Simulation summary

| formula | symmetry | system | method | remark | result |
|---|---|---|---|---|---|
| Mo17 N36 Ru1 | Cm | (1 1 1) facet | DFT-r2SCAN | may be polar | γ_surf 2.11 J m⁻² |
| N1 Pb1 Zr3 | Cmcm | - | DFT-r2SCAN | - | shear elastic modulus 51 GPa; elastic modulus 135 GPa |
| Zr2BeSi | Amm2 | - | DFT-r2SCAN | - | mean atomic volume 17.1 Å³ per atom |
| dmitryivanovite (monocalcium aluminate) | - | Be at an interstitial site | DFT-r2SCAN | - | Be binding energy (one added atom) -3.25 eV; effective volume of one added beryllium atom 1.8 Å^3; ΔM_tot of the cell on adding one Be atom 0.00 Bohr magnetons |
| 1T-zirconium diselenide | P-3m1 | - | r²SCAN+rVV10 | - | sliding energy barrier 2.76 meV Å⁻²; interlayer slip barrier (harder-to-shear interface if there are two) 2.76 meV Å⁻² |
| La1 Nb7 O12 | P2_1/c | Mg at an interstitial site | the study of a defect (r²SCAN, against HSE06's band edges) | - | defect formation enthalpy at mid-gap EF under the growth conditions most favourable to the defect 0.81 eV; interstitial formation energy at mid-gap (elemental reference) -1.32 eV |
| Ag1 Cu2 | I4/mmm | (0 0 1) facet | RPBE | relaxed again to a volume 8% larger than its try's | Ead of H using RPBE 0.43 eV; RPBE adsorption energy of OH 0.66 eV; ΔE(*H) − ΔE(*OH) (GGA-RPBE) -0.23 eV |
| Cu2 Ga2 S3 Te1 | C2 | - | DFT-r2SCAN | - | crystal density 4.95 g/cm3; energy above the convex hull of competing phases 42 meV per atom; energy of cohesion 3.65 eV atom⁻¹ |